Computed values

Task: estimate the PBEsol result for CSi7 (Amm2, no. 38) (-0.5% uniaxial deformation along [010]).
Answer: longest C bond length in the first coordination shell 2.115 Å and average transverse strain 0.129 %